DFT results

At the HSE06 on r2SCAN geometries level, a Ga atom (bonded to 4 O; 3.19 Å from the defect) at an O vacancy (charge 0; the missing O was bonded to 1 In and 2 Ga; nearest metals Ga at 1.6 Å, Ga at 1.9 Å, In at 2.0 Å, Ga at 3.2 Å and In at 3.2 Å) in amorphous indium gallium oxide with an atomic In:Ga ratio of 3:1 (remark: such values missed their lab check; a learned potential made the glass) shows a ⁷¹Ga quadrupolar coupling constant C_Q of 17.9 MHz.
According to r2SCAN+rVV10//rev-vdW-DF2, BCl2 on W(110) (remark: the same calculation in rev-vdW-DF2 missed its lab check; some starts fell apart, so it may be short-lived) has an energy of formation from HCl(g), BH3(g) and H2(g) of -3.67 eV.